First-principles data

We ran DFT-PBEsol on rhombohedral cobalt platinum fluoride CoPtF6 (R-3, No. 148) and found that its highest spin magnetic moment among all atomic sites is 2.586 μB.